Compound & Symmetry & Theory & Tc (isotropic Migdal–Eliashberg) [K] \\
\hline
Ca2ScO3 & Immm & isotropic Eliashberg theory in r2SCAN & 0.2 \\